rhombohedral ordered In0.375Al0.625P0.125As0.875 (R3m, no. 160)
functional: MACE-MPA-0 (machine-learned potential)
lowest optical phonon at the zone centre (negative if imaginary): 26.60 cm⁻¹